According to HSE, tetragonal Ta₃WMo₂ [P4/mmm] has a density of states within about 0.2 eV of the Fermi level of 0.608 states/eV per atom.

According to r²SCAN, monoclinic Cs₂SnCl₄Br₂ [C2/m] has a static dielectric constant of 6.3.